crystal; space group; case; functional; remark; workfunction [eV]
SnRu2Mg2; -; (100)-oriented film, about 10 Å thick (on the ordered crystal's own axes), with Ag for the outermost Mg; r2SCAN; doubtful: the cells may be in different spin or electronic states, so their differences needn't come from the stated change; 4.28
Ga4Rh; P-42_1c; (0 0 1) surface, 13.0 Å film; HSE06; -; 4.52
ordered La2Br2.5Cl0.5; C2/m; (0 1 0) surface, 8.0 Å film; r2SCAN; -; 2.52
MnZrGe; -; (001)-oriented film, about 14 Å thick (on the ordered crystal's own axes), with Ta for the outermost Zr; SOGGA; -; 3.75
VNb2Si2; P4/mbm; (1 0 0) surface, 13.0 Å film; r²SCAN+SOC; -; 4.21
GaLa3Si; P2_1/m; (0 1 0) surface, 9.7 Å film; MS-PBEl; -; 3.01
OsOCl2; Immm; two-dimensional structure, 3 layers; rev-vdW-DF2; doubtful; 5.11
AlTaTi; P6_3/mmc; (10-10) surface, 7.9 Å film; r2SCAN; -; 3.95
In4Ti5; I4/mmm; (1 1 0) surface, 7.1 Å film; LDA; -; 4.46
NiYGe3; Cmmm; (1 0 0) surface, 8.1 Å film; r2SCAN; -; 4.30
GaCoGe; F-43m; (1 1 0) surface, 5.9 Å film; LDA; -; 4.78
AlCo2Ta2Sb; I-42d; (1 1 0) surface, 4.1 Å film; r²SCAN+rVV10; -; 4.37
δ′-Ti2N; I41/amd; (101) surface, 3.7 Å film; r²SCAN+rVV10; -; 2.99
Mo5W4Nb; P4/mmm; (1 0 1) surface, 9.3 Å film; r²SCAN+SOC; -; 3.86
RuCuAl2; Fm-3m; (110) surface, 4.2 Å film; r²SCAN+SOC; -; 4.50
Al2Ga2Ca; P4/nmm; (1 0 0) surface, 4.3 Å film; rVV10; -; 4.02